formula & space group & case & theory & result \\
\hline
InAu$_3$Sn & Pmmn, no. 59 & - & PET-OMat-S (machine-learned potential) & lowest optical phonon at the zone centre (negative if imaginary) 29.19 cm⁻¹ \\
Ta$_{11}$CdS$_{24}$ & P$\bar{6}$2m, no. 189 & - & rVV10 & density of states within about 0.4 eV of the Fermi level 0.491 states/eV per atom \\
Zr$_2$V$_3$W & R$\bar{3}$m, no. 166 & neutral point defect v$_\text{V}$, simulation box of 24 atoms & r2SCAN+SOC & density of states within about 0.4 eV of the Fermi level 1.302 states/eV per atom \\
BeCd$_4$SSe$_4$ & R3m, no. 160 & neutral point defect V$_\text{Se}$ (site 3 of 4), simulation box of 40 atoms & LDA & theoretical widest gap near the Fermi level 0.859 eV; theoretical gap between filled and empty levels 0.859 eV \\
Rb4AuI2Cl & P2/m & neutral I-on-Cl antisite, 32-atom cell & HSE06 & theoretical widest gap near the Fermi level 3.893 eV; theoretical gap between filled and empty levels 3.893 eV \\
Cu8GaSiGe & Imm2 & - & MACE-MPA-0 (machine-learned potential) & formation energy -0.03 eV per atom \\
K$_2$Li$_4$LuScSb$_4$ & C2/m, no. 12 & - & PET-OMat-S (machine-learned potential) & volume 26.6 Å³ per atom \\
wolframite-type scandium niobate (110) & P2/c, no. 13 & 7.3 Å thick layer & HSE12s & ionization energy 7.95 eV \\